Simulation summary

Crystal; Symmetry; System; Method; Remark; Result
CaGe2P2; C2/m; -; r2SCAN+rVV10; -; "spectral reflectance at 589 nm 45.02 %; optical constant n at 589 nm 4.583; extinction coefficient at 589 nm 1.474; optical constant n at 193 nm 0.623; extinction coefficient at 193 nm 2.391"
Zn4PdSc; F-43m; neutral antisite scandium on the zinc sublattice, 24-atom supercell, elemental reference states; PBEsol; -; E_f 1.09 eV
(110)-oriented ZnRhScMg surface; F-43m; 9.0 Å thick film; LDA; doubtful: it includes the strain energy of another functional's geometry; specific surface energy 1.61 J m-2
Cr3Si-type AlMo3; -; silver atom occupying a molybdenum lattice site, sublattice concentration 1/24; PBEsol; -; electronic DOS in a window of about ±0.4 eV centered on the Fermi energy 0.535 states/eV per atom